In the lab, HfF4 (monoclinic, C2/c) shows a formation enthalpy of -461.4 kcal/mol (298 K). HfF$_{4}$ (I4/mmm) was studied in DFT-PBE, where its formation energy equals -3.6 eV per atom. Within DFT-r2SCAN, Fe$_{7}$Rh$_{2}$Ga (P4/mmm) is found to have a density of 8.91 g/cm³, an energy above competing phases of -4 meV/atom, a cohesive energy of 4.86 eV/atom and a states at Fermi level of 0.45 per eV per atom. Within DFT-r2SCAN, LaRuGeH (P4/nmm) is found to have a volume of 17 Å³ per atom. SrAuO$_{2}$I (Cmcm) was studied in DFT-HSE06, where its volume equals 23 Å³ per atom. Within HSEsol, SrCa$_{2}$P$_{2}$ (P$\bar{3}$m1) is found to have a net magnetic moment of 0.0 μB per atom. Within DFT-PBE, Y2ThURu4 (I-42m) is found to have a density of 10.72 g/cm³, an energy above competing phases of 83 meV/atom, a cohesive energy of 6.27 eV/atom and a states at Fermi level of 0.88 per eV per atom. Within r²SCAN+rVV10, CeOF2 (P63/mmc) is found to have a net magnetic moment of 0.0 μB per atom. Within DFT-r2SCAN, La$_{2}$FeO$_{2}$S$_{2}$ (Ibam) is found to have a density of 5.20 g/cm³, an energy above competing phases of 5 meV/atom and a cohesive energy of 6.07 eV/atom.